First-principles data

Crystal	System	Functional	Remark	Result
bare (100)-oriented germanium surface with asymmetric dimers in a primitive (2×2) pattern	Cl atom (bonded to Al, and to Ge of the surface) of intact adsorbed AlCl3, coverage 0.78 × 10¹⁴ cm⁻²	r2SCAN+rVV10	-	interatomic distance between bonded Cl and Al atoms 2.29 angstrom; adsorbate–surface Cl–Ge bond length 2.48 angstrom; vertical distance above the highest heavy atom of the adsorbate-free surface 1.5 angstrom
clean Al(111)	Cl atom (bonded to Al of the surface) of reacted Si2Cl6 (split into Cl5Si2 (on Al) and Cl (on Al)), coverage 0.91 × 10¹⁴ cm⁻²	r2SCAN+rVV10	other products may be lower	adsorbate–surface Cl–Al bond length 2.21 angstrom; vertical distance above the highest heavy atom of the adsorbate-free surface 2.6 angstrom